DFT results

Within r²SCAN+rVV10//rev-vdW-DF2, the reaction Rh(acac)(CO)2* → Rh(acac)(CO)* + CO* on Rh(111) precovered with 5.1 O per nm² (1.57 nm² cell, acac: acetylacetonate) (remark: the same calculation in rev-vdW-DF2 missed its lab check on clean surfaces' barriers; the slab's lower magnetic state isn't used) is found to have an activation barrier from the adsorbed reactant of 0.50 eV, an energy of the transition state relative to the gas-phase reactant of -2.71 eV and an energy of the transition state less that on the clean surface, both relative to the gas of 1.01 eV.

CHCCCH(a) → CHCCC(a) + H(a) on the Mo(321) facet was studied in rev-vdW-DF2 (remark: this method missed its lab check), where its activation barrier from the adsorbed reactant equals 0.61 eV and its energy of the transition state relative to the gas-phase reactant equals -5.09 eV.

the decomposition of an adsorbed C6 chain to adsorbed CCCCC and a carbon adatom on the (0001) surface of ruthenium (chain-C6: a chain of bare carbon atoms) was studied in RPBE//rev-vdW-DF2, where its activation barrier from the adsorbed reactant equals 1.08 eV.